Compound; Space group; Case; Functional; Remark; Result; expt.
Ce₂TeS; No. 123; +0.5% biaxial strain in the (100) plane; PET-OMat-S (machine-learned potential); -; volume per atom 28.6 Å³/atom; -
RuCo; No. 166; -; DFT-PBE; not the ground state; "DOS within ~0.2 eV of EF 1.328 states/eV per atom; average Fermi velocity 4.191 10⁵ m/s"; -
MnAl2O4 spinel; Fd-3m; on the lattice of MnFe2O4; DFT-PBEsol; -; largest atomic spin magnetic moment 4.354 μ_B; unstrained MnAl2O4 (spinel, Fd-3m): ordered moment 3.58 μB (for Mn, 4.2 K, tetrahedral site, inversion 0.042, not corrected for inversion, neutron diffraction)
GeSSe; C2/m; -; DFT (LDA); -; formation energy -0.25 eV atom⁻¹; -
LaAlInN₃; No. 156; on the lattice of YAlInN3; PBE0@PBE; -; calculated smallest direct gap 2.174 eV; -
NaMnAs; No. 129; -; PET-OMat-S (machine-learned potential); -; formation energy -0.33 eV atom⁻¹; -
BiSbTe₃; No. 160; -; PBE+D3(BJ); -; formation energy -0.18 eV atom⁻¹; -
ScMn₅Sn₂C₂; No. 139; -; MACE-MPA-0 (machine-learned potential); -; minimum optical phonon frequency ω_min at the Γ point (imaginary modes negative) 53.54 cm^-1; -